Simulation summary

sodium magnesium neptunium oxide (NaMg2NpO6) (R3, No. 146) by DFT-r2SCAN -> atomic volume 12.1 Å3/atom
RbPbCoCl5 (C2/c) by r2SCAN+U+rVV10 -> minimum cobalt–chlorine bond distance d_min 2.28 angstrom, minimum lead–chlorine bond distance d_min 2.76 angstrom, minimum rubidium–chlorine bond distance d_min 3.13 angstrom
intermetallic LaAgAu4Ga2 (R-3m, No. 166) by DFT-r2SCAN -> worst-axis ρ_0λ 43.6 ×10⁻¹⁶ Ω m²
chromium sulfide (Cr19S30) (P-1, No. 2) by DFT-r2SCAN -> saturation magnetisation μ_0M_s 0.73 T, spin polarization ratio at the Fermi level 100 %
Hf3Zr3GeSb2 (P-62m, No. 189) by DFT-r2SCAN -> wavelength at the reflectance minimum 420 nm, reflectance R(λ_dip) 33 %
Na2ScCrF8 (Cmmm) by r2SCAN+U -> minimum chromium–fluorine bond distance d_min 1.87 angstrom, minimum scandium–fluorine bond distance d_min 1.95 angstrom, minimum sodium–fluorine bond distance d_min 2.21 angstrom
C7H5N3O6 (P-1) by r2SCAN+rVV10 -> number of electrons in occupied 2p states per C atom 2.8, normalized first moment of the occupied C 2p projected density of states about the VBM -4.28 eV, number of electrons in occupied 1s states per H atom 0.7, normalized first moment of the occupied H 1s projected density of states about the VBM -4.50 eV, number of electrons in occupied 2p states per O atom 4.3, normalized first moment of the occupied O 2p projected density of states about the VBM -3.02 eV
Pt15AgZn4 (P4/mmm) by DFT-r2SCAN -> Im ε_inter at ħω = 0.5 eV 105, Im ε_inter at ħω = 0.75 eV 55, Im ε_inter at ħω = 1 eV 50, Im ε_inter at ħω = 1.25 eV 39, Im ε_inter at ħω = 1.5 eV 30, Im ε_inter at ħω = 2 eV 23
AgPdO2 (Pmmm) by DFT-r2SCAN -> unscreened free-electron (Drude) plasma energy 3.18 eV, minimum unscreened plasma energy over polarizations 1.79 eV, energy of the lowest-lying plasmon 2.03 eV, onset of interband transitions 0.73 eV, width of the transparent region above the plasmon frequency 0.61 eV, α_s (opaque sample) 64 %
NaTlSrCl6 (P-31c) by r2SCAN+rVV10 -> hole effective mass m_h* in the (001) plane 14 m₀, hole effective mass along the c axis 1.7 m₀
intermetallic Pd3Au2Bi (Cmmm, No. 65) by DFT-r2SCAN -> C_abs/V of a small sphere in water (400–700 nm) 14 μm²/μm³, C_abs/V of a small sphere in water (700–1350 nm) 4.4 μm²/μm³
intermetallic CuGaAl (P4/nmm, No. 129) by DFT-r2SCAN -> real part of the relative permittivity at 633 nm -0.25, imaginary dielectric function ε_2(633 nm) 12
intermetallic NbCo2Ru (P4/mmm, No. 123) by DFT-r2SCAN -> Co quadrupolar coupling magnitude 16.8 MHz, highest-frequency Co NQR line 3.57 MHz, principal EFG component V_zz at the Ru site -1.23 ×10²¹ V/m², EFG asymmetry (Ru) 0.00, Ru quadrupolar coupling magnitude 13.7 MHz, highest-frequency Ru NQR line 4.10 MHz
Hg2In2ClF (Pmc2_1, No. 26) by r2SCAN+rVV10 -> Hg 5d projected DOS at the Fermi level (states/eV per Hg atom) 0.002, In 5s projected DOS at the Fermi level (states/eV per In atom) 0.053, In 5p projected DOS at the Fermi level (states/eV per In atom) 0.052, Cl 3p projected DOS at the Fermi level (states/eV per Cl atom) 0.029, F 2p projected DOS at the Fermi level (states/eV per F atom) 0.009
Hf2Cr2Si2C (C2/m) by DFT-r2SCAN -> DOS at the Fermi level (SOC included) 0.59 per eV per atom, atomization energy per atom with SOC 5.65 eV per atom
C13H14N2O4S2 (P21) by r2SCAN + spin-orbit coupling -> valence-band spin splitting Δ_v 0.00 meV, spin splitting Δ_CB 0.00 meV
C25H25BrO5 (P1) by r2SCAN+rVV10 -> calculated energy band gap 3.36 eV
lithium indium tin bromide (LiIn2SnBr5) (Cmc2_1, No. 36) by r2SCAN+rVV10 -> avg. Bader vol. (Li) 3.8 Å³, avg. Bader vol. (In) 29.5 Å³, avg. Bader vol. (Sn) 25.2 Å³, avg. Bader vol. (Br) 37.3 Å³
lanthanum iridium palladium germanide (La2IrPdGe4) (Amm2, No. 38) by DFT-r2SCAN (remark: metallic, and in good metals electrons carry most of the heat) -> ratio of bulk to shear moduli (K/G) 2.47, longitudinal sound velocity 4.34 km/s, transverse elastic wave velocity v_t 2.22 km/s, mean sound velocity v_m 2.49 km/s, Debye temperature 269 K, minimum lattice thermal conductivity 0.64 W/(m·K)
MoRhPd2 (P4mm) by DFT-r2SCAN -> minimum molybdenum–rhodium bond distance d_min 2.64 angstrom, shortest Pd–Pd bond length 2.75 angstrom
niobium rhodium nitride (Nb3RhN) (Cmcm, No. 63) by DFT-r2SCAN -> hyperbolic spectral bandwidth Δ(ħω) 0.00 eV, interband ε_2 averaged over 800–2500 nm 55
strontium nickel germanide (Sr2Ni3Ge2) (Pmma, No. 51) by DFT-r2SCAN -> worst-axis ρ_0λ 121 ×10⁻¹⁶ Ω m²
SrLa2Pd4As4 (Pmmm) by DFT-r2SCAN -> La quadrupolar coupling magnitude 11.3 MHz, highest-frequency La NQR line 2.41 MHz
intermetallic IrCu3 (P4/nmm, No. 129) by DFT-r2SCAN -> atomic volume 12.3 Å3/atom